First-principles data

ordered InAs0.5P0.5 [P-4m2, tetragonal], (100) surface, outermost layer InP, subsurface InAs, from the bulk band edges / HSE06 / ionization potential: 5.37 eV
wurtzite ZnO, Zn-site Al (Al_Zn) / r²SCAN with HSE06 band edges (remark: further charges may be stable) / transition level below conduction band (+1/0): 0.03 eV [measured: ZnO (P63mc): defect level below the conduction band 65 meV (for Al, donor, Zn site, temperature-dependent Hall)]
alpha-GaN, Mg–P defect pair (Mg_Ga–P_N) / r2SCAN (remark: Mg_Ga–P_N(+5) may not be converged; Mg_Ga–P_N can rearrange into a lower defect) / metastable transition level above valence band (+5/+4): 1.11 eV
beta-Si3N4 [P63/m, hexagonal], O–O defect pair (O_N–O_N) / r2SCAN / metastable transition level above valence band (+2/+1): 3.11 eV / metastable transition level above valence band (+1/0): 1.81 eV / metastable transition level above valence band (0/-1): 3.84 eV